Computed values

LuNi2Si2 (space group I4/mmm)
functional: r2SCAN
width of the energy range where the principal components of Re ε differ in sign: 0.00 eV
mean ε2 over 800–2500 nm (interband only, no Drude term): 29

AcBO3 (space group Pnma, #62)
functional: r2SCAN
average electron effective mass: 0.48 m0